Simulation summary

Calculations on NiFe₂ in C2/m, monoclinic with MACE-MPA-0 (machine-learned potential) yield a lowest Γ-point phonon frequency excluding acoustic modes (imaginary reported as negative) of 91.74 cm^-1. With DFT-PBE, we obtain for vacancy-ordered double perovskite cesium tin(IV) chloride (ε_biax = +1% in the (001) plane) a lowest Γ-point phonon frequency excluding acoustic modes (imaginary reported as negative) of 35.39 cm^-1, a mean electronic dielectric constant ε_∞ of 2.681 and a mean long-wavelength refractive index of 1.637. When unstrained Cs2SnCl6 (Fm-3m) is measured, the refractive index is 1.647 (at 589 nm). With MACE-MPA-0 (machine-learned potential), we obtain for GaIn₂W₂C in Amm2, orthorhombic a lowest Γ-point phonon frequency excluding acoustic modes (imaginary reported as negative) of 14.44 cm^-1. With MACE-MPA-0 (machine-learned potential), we obtain for ZrPbBi₂O₆ in Pmm2, orthorhombic a lowest Γ-point phonon frequency excluding acoustic modes (imaginary reported as negative) of -182.3 cm^-1.